DFT results

r²SCAN with hybrid band edges predicts that a film of Al2Sr2O5 on GaN (remark: a learned potential made the glass; this method failed a lab check: barrier for electrons) has a conduction band offset (Al2Sr2O5 relative to GaN) of 2.01 eV.

r²SCAN with HSE06 band edges predicts that InAs (100) contacted by Cd (remark: this method failed a lab check: a barrier's change between two contacts on one III–V crystal; this method failed a lab check: a barrier's change between two nitrides or other such compounds on Si or Ge) has a barrier height Φ_Bn of -0.233 eV and a barrier height Φ_Bp of 0.483 eV.

r²SCAN+rVV10 with HSE06 band edges predicts that single-layer GeSe supported on RuAl (110) (remark: the sheet didn't stay whole; this method failed a lab check: a barrier's change between two contacts, against spectra) has a barrier height Φ_Bn of 0.888 eV and a barrier height Φ_Bp of 0.983 eV.

r²SCAN+rVV10 with HSE06 band edges gives a NbN (100) [Fm-3m] contact to IrF3 (11-20) [R-3c] (remark: this method failed a lab check: a barrier's change between two metals on one substrate) a barrier height Φ_Bn of 2.31 eV and a barrier height Φ_Bp of 0.918 eV.

r²SCAN+rVV10 with HSE06 band edges gives a Be (0001) [P6_3/mmc] contact to BaZrO3 (110) [Pm-3m] (remark: this method failed a lab check: a barrier's change between two metals on one substrate) a barrier height Φ_Bn of 0.288 eV and a barrier height Φ_Bp of 4.39 eV.

r²SCAN+rVV10 with HSE06 band edges predicts that an Al (110) [Fm-3m] contact to CuAlSe2 (110) [I-42d] (remark: this method failed a lab check: a barrier's change between two metals on one substrate) has a barrier height Φ_Bn of 1.37 eV and a barrier height Φ_Bp of 0.941 eV.

r²SCAN+rVV10 with HSE06 band edges gives monolayer WSe2 on Pb(100) (remark: this method failed a lab check: a barrier's change between two contacts, against spectra) a barrier height Φ_Bn of 0.649 eV and a barrier height Φ_Bp of 1.10 eV.

r²SCAN+rVV10 with HSE06 band edges predicts that a LaCuO3 (10-14) [R-3c] contact to BaTiO3 (010) [Amm2] (remark: this method failed a lab check: a barrier's change between two metals on one substrate) has a barrier height Φ_Bn of 2.09 eV and a barrier height Φ_Bp of 1.42 eV.

r²SCAN+rVV10 with HSE06 band edges gives a Cu (100) [Fm-3m] contact to SrS2 (112) [I4/mcm] (remark: this method failed a lab check: a barrier's change between two metals on one substrate) a barrier height Φ_Bn of 1.35 eV and a barrier height Φ_Bp of 1.02 eV.

r²SCAN+rVV10 with HSE06 band edges predicts that Fm-3m NiSi2(111) on Pnma Ca3AsN(100), fit 4 (remark: this method failed a lab check: a barrier's change between two metals on one substrate) has a barrier height Φ_Bn of 1.38 eV and a barrier height Φ_Bp of 0.246 eV.

r²SCAN+rVV10 with HSE06 band edges predicts that single-layer MoSi2N4 supported on Tl (10-10) (remark: this method failed a lab check: a barrier's change between two contacts, against spectra) has a barrier height Φ_Bn of 0.0842 eV and a barrier height Φ_Bp of 2.29 eV.

r²SCAN+rVV10 with HSE06 band edges predicts that a PaAs2 (001) [P4/nmm] contact to ZnTe (100) [F-43m] (remark: this method failed a lab check: a barrier's change between two metals on one substrate) has a barrier height Φ_Bn of 1.77 eV and a barrier height Φ_Bp of 0.264 eV.

r²SCAN+rVV10 with HSE06 band edges predicts that a Fe (110) [Im-3m] contact to ZnTe (110) [F-43m] (remark: this method failed a lab check: a barrier's change between two metals on one substrate) has a barrier height Φ_Bn of 0.821 eV and a barrier height Φ_Bp of 1.21 eV.

r²SCAN+rVV10 with HSE06 band edges predicts that the interface between Au (111) and corundum-type Al2O3 (0001) has a barrier height Φ_Bn of 5.96 eV. Experimentally, Au on Al2O3 (amorphous) has a Schottky barrier for electrons of 4.1 eV (ALD film on (100) Si, not crystallized, internal photoemission).

r²SCAN+rVV10 with HSE06 band edges predicts that a Ta (110) [Im-3m] contact to Li2O (111) [Fm-3m] (remark: this method failed a lab check: a barrier's change between two metals on one substrate) has a barrier height Φ_Bn of 2.66 eV and a barrier height Φ_Bp of 4.01 eV.

r²SCAN+rVV10 with HSE06 band edges predicts that a TaP (001) [I4_1md] contact to AgAlSe2 (110) [I-42d] (remark: this method failed a lab check: a barrier's change between two metals on one substrate) has a barrier height Φ_Bn of 0.848 eV and a barrier height Φ_Bp of 1.46 eV.

r²SCAN+rVV10 with HSE06 band edges predicts that single-layer ZrSe2 supported on TaSe2 (remark: this method failed a lab check: a barrier's change between two contacts, against spectra) has a barrier height Φ_Bn of 0.620 eV and a barrier height Φ_Bp of 0.422 eV.

r²SCAN+rVV10 with HSE06 band edges predicts that Pm-3n Nb3Sn(111) on Fm-3m HfO2(111) (remark: this method failed a lab check: a barrier's change between two metals on one substrate) has a barrier height Φ_Bn of 1.37 eV and a barrier height Φ_Bp of 4.06 eV.

r²SCAN+rVV10 with HSE06 band edges predicts that an Al (100) [Fm-3m] contact to Ga2O3 (100) [C2/m] (remark: this method failed a lab check: a barrier's change between two metals on one substrate) has a barrier height Φ_Bn of -0.0529 eV and a barrier height Φ_Bp of 4.22 eV.

r²SCAN+rVV10 with HSE06 band edges predicts that the interface between Ir (001) and polar orthorhombic hafnia-type HfO2 (210) has a barrier height Φ_Bn of 3.26 eV.

r²SCAN+rVV10 with HSE06 band edges gives Mo(110) on PbWO4(101) (scheelite structure) a barrier height Φ_Bn of 1.63 eV.

r²SCAN+rVV10 with HSE06 band edges predicts that a Pd (111) [Fm-3m] contact to SnO2 (110) [P4_2/mnm], coincidence cell 3 (remark: this method failed a lab check: a barrier's change between two metals on one substrate) has a barrier height Φ_Bn of 0.213 eV and a barrier height Φ_Bp of 2.64 eV.

r²SCAN+rVV10 with HSE06 band edges predicts that P63/mmc WB2(0001) on I-42d CuAlSe2(110) (remark: this method failed a lab check: a barrier's change between two metals on one substrate) has a barrier height Φ_Bn of 0.499 eV and a barrier height Φ_Bp of 1.81 eV.

r²SCAN+rVV10 with HSE06 band edges gives the interface between Cu (111) and PbF2 (111) a barrier height Φ_Bn of 2.32 eV.

r²SCAN+rVV10 with HSE06 band edges gives an Al (111) [Fm-3m] contact to NiWO4 (120) [P2/c] (remark: this method failed a lab check: a barrier's change between two metals on one substrate) a barrier height Φ_Bn of 0.667 eV and a barrier height Φ_Bp of 3.22 eV.

r²SCAN with HSE06 band edges predicts that CdZnTe2 (110) contacted by TiGe2 (remark: this method failed a lab check: a barrier's change between two contacts on one III–V crystal; this method failed a lab check: a barrier's change between two nitrides or other such compounds on Si or Ge) has a barrier height Φ_Bn of 0.517 eV and a barrier height Φ_Bp of 0.960 eV.

r²SCAN+rVV10 with HSE06 band edges predicts that a NbAs2 (001) [C2/m] contact to Ga2AsP (100) [P-4m2] [zincblende (110)] (remark: this method failed a lab check: a barrier's change between two metals on one substrate) has a barrier height Φ_Bn of 1.31 eV and a barrier height Φ_Bp of 0.452 eV.

r²SCAN+rVV10 with HSE06 band edges gives a NdPt2 (110) [Fd-3m] contact to ZnSe (110) [F-43m] (remark: this method failed a lab check: a barrier's change between two metals on one substrate; 4f levels left out) a barrier height Φ_Bn of 0.867 eV and a barrier height Φ_Bp of 1.47 eV.

r²SCAN+rVV10 with HSE06 band edges predicts that a Zr2Se (010) [Pnnm] contact to LaAsTe (100) [Pnma] (remark: this method failed a lab check: a barrier's change between two metals on one substrate) has a barrier height Φ_Bn of 0.145 eV and a barrier height Φ_Bp of 0.310 eV.

r²SCAN+rVV10 with HSE06 band edges predicts that Imm2 Cu2SnTe3(010) on F-43m InAs(110) (remark: this method failed a lab check: a barrier's change between two metals on one substrate) has a barrier height Φ_Bn of -0.0299 eV and a barrier height Φ_Bp of 0.321 eV.

r²SCAN+rVV10 with HSE06 band edges gives a Ni3S2 (10-11) [R32] contact to AlP (110) [F-43m] (remark: this method failed a lab check: a barrier's change between two metals on one substrate) a barrier height Φ_Bn of 0.671 eV and a barrier height Φ_Bp of 1.59 eV.

r²SCAN+rVV10 with HSE06 band edges predicts that a Nb4AlC3 (0001) [P6_3/mmc] contact to AgGaSe2 (110) [I-42d] (remark: this method failed a lab check: a barrier's change between two metals on one substrate) has a barrier height Φ_Bn of 0.0409 eV and a barrier height Φ_Bp of 1.35 eV.